{"formula": "Hf", "sg": "P63/mmc", "case": "in shear on (0001) along [2-1-10], other stresses relaxed", "xc": "RPBE", "remark": "not checked against measurements", "engineering shear strain at peak shear stress [%]": 17.5}